DFT results

r2SCAN+rVV10 predicts that the reaction Ga(CH3)3(g) → Ga(CH3)2* + CH3* (dissociative adsorption; Ga(CH3)2 goes to the P atom and CH3 to the In atom) at two bonded surface atoms (bare In and bare P) on clean InP(111)A-2×2 (1.80 nm² cell) has a Ga-P distance at the transition state (a bond that the reaction forms) of 2.39 Å, a C-In distance at the transition state (a bond that the reaction forms) of 2.30 Å, a Ga-C distance at the transition state (a bond that the reaction breaks) of 2.52 Å and a lower bound on the transition state's imaginary frequency of 71 cm-1.